First-principles data

Q: What does r²SCAN give for a complex of zirconium on the lanthanum site and interstitial oxygen in hexagonal lanthanum oxide (defect charge +2, O site with CN = 6, C1 point symmetry)?
A: The bond length r(O–O) in the defect center is 1.371 Å and the net integrated spin magnetization is 1 μB.

Q: What does r²SCAN+rVV10 give for an O atom (in O2; bonded to O, and to Si of the surface) of reacted O3 (split into O2 (on Si) and H2NO (with NH2 from the slab, with no bond to the surface)) on amorphous Si2N2O with 1.7 NH2, 3.4 OH and 3.4 NH per nm² (coverage 0.85 per nm²) (remark: one small patch, and a learned potential made the glass; the surface is metastable, as it has a lower form; other products may be lower)?
A: The bond length d(O-O) is 1.40 Å, the r(O_ads–Si_surf) is 1.68 Å and the vertical position with respect to the top non-H surface atom prior to adsorption is -0.1 Å.

Task: estimate the HSE06 at r²SCAN's lattice result for a complex of gallium on the indium site and interstitial oxygen in c-indium oxide (q = +1, point group C1).
Answer: bond length r(O–O) in the defect center 1.311 Å